Computed values

Crystal & Space group & Method & Remark & Result \\
\hline
TiCo3B2 & P6/mmm, #191 & r2SCAN & - & fractional change in magnetic moment per fractional change in volume 2.70; incompressibility K 260 GPa \\
CaEu2I6 & P-31m & HSE06 & - & theoretical energy gap 3.25 eV \\
FeRhSb6 & C2/m, #12 & r2SCAN & - & absolute local spin moment on Fe including SOC 1.57 Bohr magnetons \\
Pd8Cu2S & Immm, #71 & r2SCAN & - & worst-axis ρ_0λ 15.5 ×10⁻¹⁶ Ω m² \\
YN & P63/mmc, #194 & r2SCAN & - & principal component of the electric field gradient at the yttrium site -2.34 ×10²¹ V/m²; η_Q(Y) 0.00; principal component of the electric field gradient at the nitrogen site -0.40 ×10²¹ V/m²; η_Q(N) 0.00; magnitude of the N quadrupole coupling constant 0.200 MHz; highest N NQR frequency 0.150 MHz \\
KAc2NbO6 & C2/m, #12 & r2SCAN & - & K 3p orbital occupancy per atom 5.9; potassium 3p band centre (filled states only, valence band top at zero) -12.36 eV; Ac 6d orbital occupancy per atom 1.1; actinium 6d band centre (filled states only, valence band top at zero) -2.00 eV; Ac 5f orbital occupancy per atom 0.4; actinium 5f band centre (filled states only, valence band top at zero) -1.36 eV \\
Co3Ni7 & C2/m & r2SCAN & - & avg. Bader charge (Co) 0.19 e; avg. Bader charge (Ni) -0.08 e \\
K2ThP2 & P-3m1, #164 & r²SCAN+rVV10 & - & theoretical smallest direct gap including spin–orbit coupling (SOC) 1.53 eV \\
Sr2AgZn3Ge4 & P-4m2 & r2SCAN & - & reflectivity at 450 nm 50 %; reflectivity at 550 nm 45 %; reflectivity at 633 nm 47 %; reflectivity at 650 nm 49 % \\
C16H14N6O & P-1, #2 & r²SCAN+rVV10 & - & m_e* (7° from [11−1]) 4.3 mₑ; m_e* (13° from [111]) 12 mₑ; m_e* (6° from [1−10]) 28 mₑ \\
Gd6WO12 & R-3, #148 & r2SCAN & - & shear modulus G 68.2 GPa; E 178 GPa; Poisson's ratio σ 0.30; ρ_calc 8.18 g/cc; incompressibility K 150 GPa; elastic anisotropy (universal index) 0.10 \\
Sr2GaTeSe5 & Cmc21 & r²SCAN+rVV10 & - & minimum gallium–selenium bond distance d_min 2.38 Å; minimum tellurium–selenium bond distance d_min 2.61 Å; minimum strontium–selenium bond distance d_min 3.12 Å \\
BaLaPd2Ga2 & P-3m1, #164 & r2SCAN & metallic, and in good metals electrons carry most of the heat & Pugh's ductility index (B/G) 5.49; P-wave velocity V_P 3.31 km s⁻¹; transverse elastic wave velocity v_t 1.27 km s⁻¹; average speed of sound 1.44 km s⁻¹; θ_D 146 K; minimum lattice thermal conductivity 0.38 W/mK \\
SrY3Mg4 & P4/mmm & r2SCAN & - & plasma frequency ω_p 3.06 eV; square root of the mean-square Fermi velocity 3.42 ×10⁵ m/s; ρλ 20.0 ×10⁻¹⁶ Ω m²; lowest Drude plasma frequency 2.94 eV; maximum plasma frequency 3.29 eV; ρ_0λ along the best axis 17.7 ×10⁻¹⁶ Ω m² \\
CsAgTiO3 & C2/c & r²SCAN shifted to the HSE06 gap & - & n(589 nm) at 4° from the a axis 1.97; refractive index for 589 nm light polarised parallel to the b-axis 1.99; RI at 589 nm (close to the ab-plane normal) 2.00 \\
(NH4)3Ga2(PO4)3 & C2/c, #15 & r²SCAN+SOC & - & valence-band spin-splitting energy 0.00 meV; spin-splitting coefficient α_VB 0.00 eV Å; conduction-electron spin splitting 0.00 meV; CB spin-splitting coefficient α 0.00 eV Å \\